Q: What does optB88-vdW//rev-vdW-DF2 give for the reaction Ti(N(CH3)2)2Cl2* + SiI3* → Ti(N(CH3)2)2Cl* + SiClI3* on Si/Ti-terminated C54-TiSi2(131) (axes a < b < c) (remark: the same calculation in rev-vdW-DF2 missed its lab check; close to its periodic image, so may depend on the cell's size; the barrier may be far too high, as the top wasn't joined to the reactant; no saddle, as the path falls straight to the products; a reactant or product has no intact minimum)?
A: The energy of the proposed path's top above the separately adsorbed reactants is 1.38 eV.